Simulation summary

| crystal | symmetry | system | theory | remark | result |
|---|---|---|---|---|---|
| Ba2CaNAs | P4/mmm | on the lattice of Sr2CaNAs | PBEsol+D3 | - | density of states within about 0.2 eV of the Fermi level 0.251 states/eV per atom |
| cubic BaFeO3 | Pm-3m | +2.4% uniaxial strain along [001] | r2SCAN | - | density of states within about 0.2 eV of the Fermi level 0.132 states/eV per atom; spin polarisation near the Fermi level 72.26 %; largest spin moment on one atom 3.460 μB; energy relative to the unstrained cell 3.099 meV/atom; uniaxial stress, positive in tension 3.735 GPa |
| VFeCoNi | Pmmm, orthorhombic | on the lattice of VFeCoAg | WC | doubtful | density of states within about 0.2 eV of the Fermi level 0.636 states/eV per atom; mean Fermi velocity 2.670 10⁵ m/s; spin polarisation near the Fermi level -83.32 %; largest spin moment on one atom 2.092 μB |
| TaAg8 | I4/mmm | +1.6% biaxial strain in the (001) plane, other dimensions held | PBEsol | - | density of states within about 0.2 eV of the Fermi level 0.645 states/eV per atom; energy relative to the unstrained cell 6.671 meV/atom; mean in-plane stress, positive in tension 3.757 GPa |
| BeHgCuTe3 | Imm2, orthorhombic | - | r2SCAN | - | density of states within about 0.2 eV of the Fermi level 0.371 states/eV per atom |
| Pt2ZnGe2 | P-3m1 | at 2 GPa | rVV10 | - | density of states within about 0.2 eV of the Fermi level 0.426 states/eV per atom |
| Hf5ZrSe3 | R3 | - | MS-B86bl | - | density of states within about 0.2 eV of the Fermi level 0.331 states/eV per atom |
| NbCr3C4 | Fmm2, orthorhombic | - | rMS-RPBEl | - | density of states within about 0.2 eV of the Fermi level 0.410 states/eV per atom |
| InBi2Se4 | R-3m, rhombohedral | - | HSE06 | - | density of states within about 0.2 eV of the Fermi level 0.577 states/eV per atom |
| Zr2S3 | C2/m, monoclinic | - | WC | - | density of states within about 0.2 eV of the Fermi level 0.451 states/eV per atom |
| V3Nb | Cmcm, orthorhombic | - | PBEsol | - | density of states within about 0.2 eV of the Fermi level 1.638 states/eV per atom |
| SrAg3Al2 | P6/mmm, hexagonal | +3% uniaxial strain along [0001], other dimensions held | HSE06 | - | density of states within about 0.2 eV of the Fermi level 0.359 states/eV per atom; uniaxial stress, positive in tension 4.079 GPa |
| Ag4Ru5 | I4/mmm | - | LDA | - | density of states within about 0.2 eV of the Fermi level 0.901 states/eV per atom |
| ZrNbC2 | P-6m2 | at 5 GPa | r2SCAN | - | density of states within about 0.2 eV of the Fermi level 0.492 states/eV per atom; mean Fermi velocity 4.546 10⁵ m/s |
| TiNb2Pt4Al | R-3m, rhombohedral | - | MS2 | - | density of states within about 0.2 eV of the Fermi level 0.747 states/eV per atom |
| HfTa3W4 | P4/mmm, tetragonal | - | PBEsol | - | density of states within about 0.2 eV of the Fermi level 0.914 states/eV per atom |
| Sc5SiTe4 | I4/m, tetragonal | +4.5% biaxial strain in the (001) plane | r2SCAN+D3(BJ)-ATM+SOC | - | density of states within about 0.2 eV of the Fermi level 0.621 states/eV per atom |
| Sr4Se3 | R-3m, rhombohedral | - | PBEsol | - | density of states within about 0.2 eV of the Fermi level 0.291 states/eV per atom; shear modulus (Hill average) 17.98 GPa; Young's modulus (Hill average) 45.81 GPa; elastic constant C11 59.53 GPa; elastic constant C12 21.29 GPa; elastic constant C13 20.23 GPa |
| ScPtAuCu | Pmmm, orthorhombic | +1.5% biaxial strain in the (001) plane | LDA | - | density of states within about 0.2 eV of the Fermi level 0.675 states/eV per atom; mean Fermi velocity 3.792 10⁵ m/s |
| Ti6Sn2As | P-62m, hexagonal | - | r2SCAN+SOC | - | density of states within about 0.2 eV of the Fermi level 0.607 states/eV per atom |
| SrCaPd2Al4Si2 | C2, monoclinic | +1.2% biaxial strain in the (100) plane | HSE03+SOC | - | density of states within about 0.2 eV of the Fermi level 0.242 states/eV per atom |
| Fe5CoNi | R3m | - | r2SCAN | - | density of states within about 0.2 eV of the Fermi level 0.852 states/eV per atom; spin polarisation near the Fermi level -70.58 %; largest spin moment on one atom 2.743 μB |
| U2Ni2In | P4/mbm | +2.4% biaxial strain in the (001) plane | PBEsol | - | density of states within about 0.2 eV of the Fermi level 2.357 states/eV per atom; spin polarisation near the Fermi level 69.08 %; largest spin moment on one atom 1.050 μB |
| CaLaAu2Pb2 | P-3m1, trigonal | - | HISS | - | density of states within about 0.2 eV of the Fermi level 0.315 states/eV per atom |
| MgTiRh4Zn2 | P4/mmm, tetragonal | +3.6% shear strain between [100] and [001] | PBEsol | - | density of states within about 0.2 eV of the Fermi level 0.380 states/eV per atom; energy relative to the unstrained cell 5.741 meV/atom; shear stress 3.713 GPa |
| V3Fe2Pt | P3m1 | - | SCAN | doubtful | density of states within about 0.2 eV of the Fermi level 1.041 states/eV per atom; spin polarisation near the Fermi level -18.02 %; largest spin moment on one atom 2.839 μB |
| Hf4Ge3Sn | Cmm2 | - | TASK | - | density of states within about 0.2 eV of the Fermi level 0.474 states/eV per atom |
| Sn2Hg3Se2Te3 | Imm2 | - | LDA | - | density of states within about 0.2 eV of the Fermi level 0.279 states/eV per atom |
| Nb3MoAl2B2 | P3m1, trigonal | - | MS-B86bl | - | density of states within about 0.2 eV of the Fermi level 0.373 states/eV per atom |
| Ti6CrSb2 | Amm2, orthorhombic | - | r2SCAN | - | density of states within about 0.2 eV of the Fermi level 1.003 states/eV per atom |
| Co7In | Fm-3m, cubic | - | PBEsol+SOC | doubtful | density of states within about 0.2 eV of the Fermi level 1.636 states/eV per atom |
| Ti2Ta2Nb2C3 | C2/m | - | LAK | - | density of states within about 0.2 eV of the Fermi level 0.405 states/eV per atom |